Calculations on Mg<sub>4</sub>RhPd<sub>2</sub>Au [No. 166] with r2SCAN+SOC yield an electronic density of states near the Fermi level (within about 0.4 eV) of 0.349 states/eV per atom.

With DFT-r2SCAN, we obtain for O substituting for C (next to 6 Nb) in TiNb5C2N4 [P1] (1 in 8) a lattice parameter along the a axis of 3.115 angstrom, a b-axis lattice constant of 6.281 angstrom, a c of 6.961 angstrom, an average distance from the dopant site to its 6 nearest neighbors of 2.370 angstrom and a ΔV/V (per-atom volumes) of 0.095 %.